First-principles data

r2SCAN + transition-state theory predicts that interstitial H in a-InGaZnO4 at a reduced density of 5.24 g/cm³ (168-atom sample no. 1) (remark: a learned potential made the glass; the activation energy is too high, to judge by measurements) has a common logarithm of the defect's diffusion coefficient in cm² s⁻¹, charge state +1, 100 °C of -19.3, a common logarithm of the defect's diffusion coefficient in cm² s⁻¹, charge state +1, 200 °C of -15.5, a common logarithm of the defect's diffusion coefficient in cm² s⁻¹, charge state +1, 300 °C of -13.0 and a common logarithm of the defect's diffusion coefficient in cm² s⁻¹, charge state +1, 400 °C of -11.3.